{"formula": "bare Ru(0001) slab", "case": "reaction Ru(EtCp)2 → C14H17Ru* + H* (by C-H scission; Ru(EtCp)2 = bis(ethylcyclopentadienyl)ruthenium) at a full inhibitor layer of octylphosphonic acid (bound by OctPO3H2 → PC8H18O3* + ½ H2; 5.7 per nm²), 1.57 nm² cell, gas at 10 Pa", "xc": "transition-state theory on r2SCAN+rVV10", "remark": "not checked against measurements; a structure isn't fully relaxed; a surface atom is drawn up, over an unknown barrier; from a constrained structure, not a true saddle; the final products' energy is unknown; with estimated vibrations", "log10 of the net rate per site in s⁻¹ at 150 °C, for this reaction in the absence of competing ones": -141.2, "log10 of the net rate per site in s⁻¹ at 250 °C, for this reaction in the absence of competing ones": -114.6, "log10 of the net rate per site in s⁻¹ at 350 °C, for this reaction in the absence of competing ones": -96.4}